First-principles data

| compound | space group | functional | remark | total magnetic moment per atom [μB per atom] |
|---|---|---|---|---|
| Hg3K | P63/mmc | r2SCAN | - | 0.00 |
| Sr2NbMoO6 | P63/mmc | r2SCAN+rVV10 | - | 0.00 |
| MgY3H4 | P4/mmm | r2SCAN | the magnetic order is undecided | 0.03 |
| AuAgLa | Pnma | PBEsol | - | 0.00 |
| VFeCsO4 | C2 | r2SCAN+U | - | 0.00 |
| Cs2MoO4 | P-3m1 | PBE | - | 0.00 |
| TiNa2Cl6 | R-3 | r2SCAN+rVV10 | - | 0.00 |
| Zr3Y4O12 | P-1 | r2SCAN | - | 0.00 |
| TiAl3-type Pd3Ta | - | r2SCAN | - | 0.00 |
| TiSr2GeO6 | Fm-3m | r2SCAN | - | 0.00 |
| Rh2Sn | Pnma | PBE | - | 0.00 |
| SnHgCu2S4 | I-42m | PBE | - | 0.00 |
| Cs2CuO3 | C2/c | r2SCAN+rVV10 | - | 0.50 |
| Na2SrCu2As2 | P63/mmc | r2SCAN | - | 0.00 |
| LaH2F | Fm-3m | r2SCAN | - | 0.00 |
| CrFe2O6 | I4122 | PBE | - | 0.00 |
| Cd3As2 | Pn-3m | r2SCAN+rVV10 | - | 0.00 |
| KAgBi2Se4 | Imma | r2SCAN | - | 0.00 |
| OsK2O4 | Amm2 | r2SCAN | - | 0.00 |
| InCuK4Te4 | I222 | r2SCAN+rVV10 | - | 0.00 |
| Mn4Al5Cr3O16 | P2/m | r2SCAN+U | - | 0.00 |
| CrMnKF6 | F-43m | r2SCAN | - | 0.89 |
| HgAgF8 | C2/m | PBE | - | 0.00 |
| BaCoSi2O6 | Fdd2 | r2SCAN+U | the magnetic order is undecided | 0.30 |